{"formula": "a parallel bilayer of WS2 sliding from AbA BcB to AbA CaC stacking", "case": "at -2% biaxial strain, sites lettered from the bottom, anions in capitals", "xc": "LDA", "remark": "not checked against measurements", "shear DW energy (FK model) [eV/nm]": 1.143, "FK-model line energy of a tensile stacking boundary [eV/nm]": 1.803, "domain wall width w_tensile (FK model) [nm]": 6.76}
{"formula": "Cu in place of one Si atom in the top plane of the Si-terminated MnP-type RhSi(011) surface", "case": "axes chosen so that b < a < c", "xc": "r2SCAN+rVV10 on rescaled rev-vdW-DF2 geometries", "remark": "the same calculation in rev-vdW-DF2 missed its lab check on pure metals", "substitutional formation energy E_form (Cu supplied by solid copper, Si removed to solid silicon) [eV]": 2.00, "impurity segregation energy, E(this site) − E(same site type 4.2 Å deep) [eV]": -0.58}